First-principles data

According to vdW-DF-cx, Sr5LaN4 (C2/m) (+0.5% biaxial strain in the (100) plane) has a calculated band gap of 0.00 eV.
At the LDA level, Hf2WPt (P4/mmm) shows a calculated band gap of 0.00 eV.
At the HSE12s level, CdHgSeTe (P4/nmm) shows a calculated band gap of 0.00 eV.
According to HSE06+D3, selenium monosulfide (P1, no. 1) (under 6 GPa pressure) has a calculated band gap of 1.69 eV.